Calculated properties

At the DFT (PBEsol) level, ordered YIn₁.₅Al₀.₅N₃ (Cm, no. 8) (lattice fixed to that of Y₂Sc₃AlN₆) shows an average electron effective mass of 0.12 mₑ.
At the r2SCAN meta-GGA level, Co₂RuSi₈Ti (Pmmm, no. 47) shows a heat of formation of -0.3 eV/atom.
According to PBE+D3(BJ), MgO₆Sn₅ (P4mm, no. 99) (under biaxial strain of -0.8% in the (001) plane) has an orientationally averaged effective hole mass (harmonic average) of 1.161 mₑ, an elastic strain energy of 1.320 meV/atom and a direction-averaged in-plane stress σip (positive for tension) of -1.388 GPa.
According to DFT-LDA, Br₂MoO₂ (Cc, no. 9) ([001]–[010] shear strain: +3%) has a calculated band-gap energy of 0.5 eV.